Crystal, Symmetry, System, Method, Result
Sc3InO2, Pmmn, "neutral O vacancy, 24-atom cell", HSE06 hybrid DFT, electronic DOS in a window of about ±0.4 eV centered on the Fermi energy 0.299 states/eV per atom
MnFeB8, P2/m, -, HSE06 hybrid DFT, electronic DOS in a window of about ±0.4 eV centered on the Fermi energy 0.113 states/eV per atom; near-EF spin polarization -27.46 %; Voigt–Reuss–Hill shear modulus 255.6 GPa; Hill-averaged Young's modulus 593.5 GPa; ω_max(Γ) of the simulation cell 983.7 1/cm; largest single-site spin moment (m_max) 0.858 Bohr magnetons
MnPdNi2, P4/mmm, "neutral Ni vacancy, 32-atom cell", r2SCAN meta-GGA, electronic DOS in a window of about ±0.4 eV centered on the Fermi energy 0.685 states/eV per atom; near-EF spin polarization -48.30 %; total magnetic moment per cell 43.64 Bohr magnetons; largest single-site spin moment (m_max) 3.955 Bohr magnetons
FeNi6, I4/mmm, "Li substituting for Ni (site 3 of 3), 16.7% Li", GGA-PBEsol, electronic DOS in a window of about ±0.4 eV centered on the Fermi energy 1.193 states/eV per atom; near-EF spin polarization -46.25 %; total magnetic moment per cell 5.196 Bohr magnetons; largest single-site spin moment (m_max) 2.572 Bohr magnetons
LiRhGa₂, "Fm-3m, cubic", "neutral Li on the Rh site, 64-atom cell", GGA-PBEsol, electronic DOS in a window of about ±0.4 eV centered on the Fermi energy 0.348 states/eV per atom
Pt₄Cu₃Al, "C2/m, monoclinic", -, GGA-PBEsol, electronic DOS in a window of about ±0.4 eV centered on the Fermi energy 0.455 states/eV per atom
YPdZn₄, "F-43m, cubic", -, GGA-PBEsol, electronic DOS in a window of about ±0.4 eV centered on the Fermi energy 0.554 states/eV per atom
Mg3Pt12Bi, P4/mmm, "Ni substituting for Pt (site 3 of 5), 1 in 24", r2SCAN meta-GGA, electronic DOS in a window of about ±0.4 eV centered on the Fermi energy 0.621 states/eV per atom; near-EF spin polarization -6.33 %; largest single-site spin moment (m_max) 0.977 Bohr magnetons